Computed values

Task: estimate the r2SCAN result for hexagonal zirconium(II) oxide (+1.8% shear deformation between [0001] and [1-100]).
Answer: density of states within about 0.2 eV of the Fermi level 0.030 states/eV per atom, energy relative to the unstrained cell 1.803 meV/atom and shear stress 2.493 GPa

Task: estimate the LDA result for MgRh5 (space group R32) (under 12 GPa).
Answer: density of states within about 0.2 eV of the Fermi level 1.289 states/eV per atom

Q: What does r2SCAN give for CoAuIn3 (space group P3m1) (under 9 GPa)?
A: The density of states within about 0.2 eV of the Fermi level is 0.290 states/eV per atom, the Drude plasma energy (mean over directions) is 4.458 eV, the Drude plasma energy (in the basal plane) is 4.908 eV, the Drude plasma energy (along c) is 3.384 eV, the resistivity times mean free path, ρλ (mean over directions) is 18.52 10⁻¹⁶ Ω m² and the resistivity times mean free path, ρλ (in the basal plane) is 15.44 10⁻¹⁶ Ω m².

Q: What does HSEsol give for Y2Pd4AlGa3 (space group Amm2)?
A: The density of states within about 0.2 eV of the Fermi level is 0.508 states/eV per atom.

Task: estimate the WC result for Sc6TaNbO2 (space group Fm-3m).
Answer: density of states within about 0.2 eV of the Fermi level 1.258 states/eV per atom

Task: estimate the vdW-DF3-opt1 result for PtTe (space group R-3m) (under uniaxial strain of +1.2% in the [1-100] direction).
Answer: density of states within about 0.2 eV of the Fermi level 0.472 states/eV per atom and mean Fermi velocity 7.886 10⁵ m/s

Task: estimate the r2SCAN result for ZnRh3 (space group I4/mmm).
Answer: density of states within about 0.2 eV of the Fermi level 0.679 states/eV per atom, mean Fermi velocity 3.564 10⁵ m/s, Drude plasma energy (mean over directions) 4.471 eV, Drude plasma energy (in the basal plane) 4.999 eV, Drude plasma energy (along c) 3.160 eV and resistivity times mean free path, ρλ (mean over directions) 11.25 10⁻¹⁶ Ω m²

Q: What does PBEsol give for Ge7C (space group Amm2) (ε_biax = +1.6% in the (001) plane)?
A: The density of states within about 0.2 eV of the Fermi level is 0.147 states/eV per atom, the energy relative to the unstrained cell is 3.856 meV/atom and the mean in-plane stress, positive in tension is 1.923 GPa.

Q: What does r2SCAN give for TiNbMoZn (space group P4mm) (under uniaxial strain of -3% in the [001] direction)?
A: The density of states within about 0.2 eV of the Fermi level is 0.767 states/eV per atom, the mean Fermi velocity is 3.029 10⁵ m/s, the energy relative to the unstrained cell is 7.815 meV/atom and the uniaxial stress, positive in tension is -5.564 GPa.

Task: estimate the PBEsol result for Ca2PdNiZn (space group Imm2) (ε_biax = -1.5% in the (001) plane).
Answer: density of states within about 0.2 eV of the Fermi level 0.456 states/eV per atom, energy relative to the unstrained cell 2.908 meV/atom and mean in-plane stress, positive in tension -1.554 GPa

Task: estimate the PBEsol result for Pt7Au (space group Fm-3m) (remark: doubtful).
Answer: density of states within about 0.2 eV of the Fermi level 1.512 states/eV per atom

Q: What does HSEsol+SOC give for BaCaCu (space group P4/nmm)?
A: The density of states within about 0.2 eV of the Fermi level is 0.730 states/eV per atom.

Task: estimate the r2SCAN result for MoRh2 (space group Cmcm).
Answer: density of states within about 0.2 eV of the Fermi level 0.701 states/eV per atom

Q: What does r2SCAN give for Mg4RhPd2Au (space group R-3m)?
A: The density of states within about 0.2 eV of the Fermi level is 0.401 states/eV per atom.

Q: What does r2SCAN give for SrGaB2O6 (space group R-3) (ε_biax = +0.5% in the (0001) plane)?
A: The density of states within about 0.2 eV of the Fermi level is 0.736 states/eV per atom, the energy relative to the unstrained cell is 0.442 meV/atom and the mean in-plane stress, positive in tension is 1.038 GPa.

Task: estimate the PBEsol result for HfIn3N4 (space group Pm-3m) (ε_biax = -0.8% in the (110) plane).
Answer: density of states within about 0.2 eV of the Fermi level 0.260 states/eV per atom, energy relative to the unstrained cell 1.407 meV/atom and mean in-plane stress, positive in tension -2.202 GPa

Task: estimate the r2SCAN+rVV10 result for CuCd2GaO4 (space group I-42m).
Answer: density of states within about 0.2 eV of the Fermi level 0.293 states/eV per atom, spin polarisation near the Fermi level -85.64 % and largest spin moment on one atom 0.146 μB

Task: estimate the LAK result for SrCu4In (space group F-43m) (at the lattice parameters of CaCu4In).
Answer: density of states within about 0.2 eV of the Fermi level 0.416 states/eV per atom

Task: estimate the HSE06 result for VIr2Zn (space group P4/mmm) (under 8 GPa).
Answer: density of states within about 0.2 eV of the Fermi level 0.499 states/eV per atom and mean Fermi velocity 6.127 10⁵ m/s

Q: What does MVS give for Ti3InC (space group Cmmm)?
A: The density of states within about 0.2 eV of the Fermi level is 0.531 states/eV per atom.

Q: What does vdW-DF2 give for PtIrGe2 (space group Pmc2_1)?
A: The density of states within about 0.2 eV of the Fermi level is 0.218 states/eV per atom.

Q: What does PBEsol give for Cu3Ga2Al (space group P4/mmm)?
A: The density of states within about 0.2 eV of the Fermi level is 0.260 states/eV per atom, the elastic constant C11 is 134.3 GPa, the elastic constant C12 is 121.3 GPa, the elastic constant C13 is 90.41 GPa, the elastic constant C33 is 228.4 GPa and the elastic constant C44 is 73.55 GPa.

Task: estimate the SCAN result for Ti2CSi (space group P6_3/mmc) (ε_biax = +1% in the (0001) plane).
Answer: density of states within about 0.2 eV of the Fermi level 0.376 states/eV per atom, energy relative to the unstrained cell 2.718 meV/atom and mean in-plane stress, positive in tension 3.177 GPa

Task: estimate the LDA result for ordered TaAs0.5P0.5 (space group R3m).
Answer: density of states within about 0.2 eV of the Fermi level 0.596 states/eV per atom and mean Fermi velocity 4.268 10⁵ m/s